Simulation summary

trirutile Li2GeF6 (001), 8.8 Å film; r²SCAN+rVV10; surface energy 0.46 J/m^2
tetragonal W8Ru (100) (I4/mmm), 9.4 Å film; DFT-HSE06; calculated energy gap 0.00 eV
tetragonal InGa4As5 (I-4m2), neutral arsenic vacancy defect (site 3 of 3), 30-atom cell; r²SCAN+D3(BJ)-ATM; calculated maximum gap around the Fermi energy 0.795 eV; calculated ε(lowest unoccupied) − ε(highest occupied) 0.000 eV [expt.: Ga0.8In0.2As (alloy, F-43m): band gap = 1.13 eV (film, 300 K, direct, epitaxial single crystal on (100) GaAs, n = 1e17 to 1e18 cm-3, electroreflectance)]
trigonal InGa2Al3P6 (P3m1), neutral gallium-on-phosphorus antisite defect (next to 4 Ga), 48-atom cell; DFT (LDA) (remark: doubtful); net magnetic moment of the simulation cell (spin only) 0.016 μB
tetragonal TaNbCrRu (110) (P4mm), 6.6 Å film; DFT-r2SCAN; E_vac − EF 4.48 eV
trigonal Zr2Ti3NbN6 (P3m1), hafnium at the zirconium position (site 1 of 2), 1 in 8; DFT-HSE06 (remark: doubtful: the cell isn't fully relaxed); ΔE_sub 0.09 eV
trigonal Th2NAsO (P3m1), phosphorus at the nitrogen position, 1 in 6; DFT-HSE06; calculated maximum gap around the Fermi energy 1.712 eV; calculated ε(lowest unoccupied) − ε(highest occupied) 1.712 eV
orthorhombic RhPt5In2 (Pbam), neutral platinum vacancy defect (site 3 of 3), 32-atom cell, from the pure elements; PET-OMat-S (machine-learned potential); E_f 1.07 eV
LaCuAuGe2 (I-4m2), neutral Au-on-La antisite, 25-atom cell; DFT-PBEsol; density of states N(E) averaged over approximately EF ± 0.4 eV 0.328 states/eV per atom
tetragonal V5MoFe4 (110) (P4/mmm), 6.2 Å film; DFT-PBEsol; E_vac − EF 4.70 eV
rhombohedral ZrBr2 (10-11) (R-3), 14.5 Å film; HLE16; ionization potential (IP) 6.36 eV
tetragonal UAsS (001) (P4/nmm), 7.9 Å film; HISS; density of states N(E) averaged over approximately EF ± 0.2 eV 0.214 states/eV per atom; spin polarization near the Fermi level 33.93 %; maximum atom-resolved spin moment 2.557 μB
orthorhombic Cs2AuSb (Cmcm), tellurium at the antimony position, 1 in 8; SOGGA (remark: doubtful: it includes the strain energy of another functional's geometry); ΔE_sub -0.04 eV
FrGaP (Immm); r²SCAN+SOC; density of states N(E) averaged over approximately EF ± 0.4 eV 0.196 states/eV per atom
hexagonal Sc3Pt2Ga3 (P-62m); optB88-vdW (remark: doubtful: it includes the strain energy of another functional's geometry); heat of formation -0.92 eV per atom
Sn2Ge3SiC2 (Pm); DFT-HSE06 (remark: doubtful: it includes the strain energy of another functional's geometry); energy relative to the composition-weighted average of Ge5SiC2 and Sn5SiC2 in their Pm forms 11.40 meV per atom
monoclinic Fe5Pd7 (100) (C2/m), 6.6 Å film; DFT-PBEsol; magnetic moment per atom 1.44 μB per atom
tetragonal Cu8P (I4/mmm); SCAN+rVV10; density of states N(E) averaged over approximately EF ± 0.2 eV 0.306 states/eV per atom
cubic Hf6PtBi (Pm-3), neutral platinum vacancy defect, 32-atom cell, from the pure elements; PET-OMat-S (machine-learned potential); E_f 4.78 eV
tetragonal MnPt4Fe5 (P4/m); N12 (remark: doubtful: it includes the strain energy of another functional's geometry); heat of formation -0.09 eV per atom
1T-SiTe2 (P-3m1), selenium at the silicon position, 25% Se; HSE06+D3(BJ); density of states N(E) averaged over approximately EF ± 0.4 eV 0.265 states/eV per atom
monoclinic Zr4Ta2C5 (110) (C2/m), 9.3 Å film; MS0; calculated energy gap 0.00 eV
monoclinic BaV2O6 (010) (C2/m), 3.7 Å film; DFT-HSE06; calculated energy gap 4.31 eV
NiCuZnAl (P4mm), (110) surface, 4.1 Å film; HISS (remark: doubtful: it includes the strain energy of another functional's geometry); surface energy 1.54 J/m^2
trigonal Mg2PbS3 (11-20) (P-3m1), 9.5 Å film; DFT-PBEsol; surface energy 0.75 J/m^2
tetragonal NaTlO2 (101) (I41/amd), 4.3 Å film; OFR2 (remark: doubtful: it includes the strain energy of another functional's geometry); surface energy 0.54 J/m^2
orthorhombic BaCa2MgSe4 (Cmcm), iodine at the selenium position (next to 2 Mg), 12.5% I; DFT-r2SCAN; calculated maximum gap around the Fermi energy 2.160 eV; calculated ε(lowest unoccupied) − ε(highest occupied) 0.000 eV
tetragonal Ga3N2P (I-4m2), neutral gallium vacancy defect (next to 2 N and 2 P), 30-atom cell; DFT-PBEsol; density of states N(E) averaged over approximately EF ± 0.4 eV 0.129 states/eV per atom
rhombohedral Co3Cu (11-20) (R-3m), 4.9 Å film; DFT-r2SCAN; density of states N(E) averaged over approximately EF ± 0.2 eV 0.725 states/eV per atom; maximum atom-resolved spin moment 2.089 μB
anticotunnite Li2O, iron at the lithium position (3-fold site), 1 in 16; PBEsol+SOC; net magnetic moment of the simulation cell (spin only) 2.998 μB; maximum atom-resolved spin moment 2.726 μB; maximum absolute m_orb over all atomic sites 0.172 μB
RuPt2Ni2Al5 (P4mm), Sn substituting for Al (site 2 of 5), 10% Sn; SCAN; density of states N(E) averaged over approximately EF ± 0.4 eV 0.369 states/eV per atom
chalcopyrite CdGeP2, silicon at the cadmium position, 1 in 10; PET-OMat-S (machine-learned potential); ΔE_sub 1.15 eV